According to DFT-r2SCAN, the P_Se defect (next to 1 Nb and 2 Ti) in a sheet of Nb₂TiSe₆ (1 in every 18 substituted) has an E_vac − EF of 5.2 eV.

According to DFT-HSE06, the (110) surface of Y2PdAg (P4/mmm) (5.0 Å film) has an E_vac − EF of 3.0 eV.

At the r2SCAN+SOC level, the (110) surface of Y₃Te₂Se (I4/mmm) (film 8.9 angstroms in thickness) shows an E_vac − EF of 2.6 eV.

At the r2SCAN+D3(BJ)-ATM+SOC level, the (010) surface of Ag₃Cu₄ (Cm) (film 6.9 angstroms in thickness) shows an E_vac − EF of 4.2 eV.

According to DFT (LDA), the (001) surface of Mg6Sn5Bi (Immm) (7.2 Å film) has an E_vac − EF of 4.2 eV.

At the DFT-PBEsol level, the (100) surface of CaRuIrSi₂ (I4̄m2) (film 4.1 angstroms in thickness) shows an E_vac − EF of 4.3 eV.

According to DFT (LDA), a 2D sheet of HfPtSe₂Te₂ (Cm) (N = 3 layers) (remark: doubtful) has an E_vac − EF of 5.1 eV.

According to DFT-HSE06, a (001)-oriented slab of Mg₂Zr₂Zn (film thickness ~10 Å, plane indexed on the ordered lattice, In replacing the outermost Mg atoms) has an E_vac − EF of 3.8 eV.

At the DFT-PBEsol level, the (101̄0) surface of MnCo (P3̄m1) (film 8.5 angstroms in thickness) (remark: doubtful) shows an E_vac − EF of 4.8 eV.

At the rev-vdW-DF2 level, the (110) surface of Rh₂CuAl (Fm3̄m) (film 10.4 angstroms in thickness) shows an E_vac − EF of 5.2 eV.

According to r2SCAN+SOC, the (110) surface of CaAgGe₂ (Pnma) (film 9.2 angstroms in thickness) has an E_vac − EF of 4.1 eV.

According to DFT-HSE06, the (100) surface of MgAgCu₂ (I4/mmm) (film 5.8 angstroms in thickness) (remark: doubtful: the k-mesh, or the interpolation on it, may be too coarse) has an E_vac − EF of 4.0 eV.